Simulation summary

According to PBE, GaScN2 [P-4m2] has a relative energy vs. the P-6m2 polymorph of -18.12 meV atom⁻¹. At the MACE-MPA-0 (machine-learned potential) level, BeAl [R-3m] shows a relative energy vs. the P-6m2 polymorph of -14.12 meV atom⁻¹. According to PET-MAD-S 1.6 (machine-learned potential), wurtzite AlN [#186] (remark: doubtful: it includes the strain energy of another functional's geometry) has a relative energy vs. the P-6m2 polymorph of -502.9 meV atom⁻¹. According to EAM (force field), TiTa [#65] has a relative energy vs. the P-6m2 polymorph of -63.58 meV atom⁻¹. According to SevenNet-l3i5 (machine-learned potential), NiCu [#221] has a relative energy vs. the P-6m2 polymorph of 34.65 meV atom⁻¹. According to rev-vdW-DF2, BN [Fmm2] has a relative energy vs. the P-6m2 polymorph of 2.34 meV atom⁻¹. According to LDA, γ-GaSe (remark: doubtful: it includes the strain energy of another functional's geometry) has a relative energy vs. the P-6m2 polymorph of -0.85 meV atom⁻¹. At the PBE level, NiFe [#166] (remark: doubtful: it includes the strain energy of another functional's geometry) shows a relative energy vs. the P-6m2 polymorph of -2.72 meV atom⁻¹.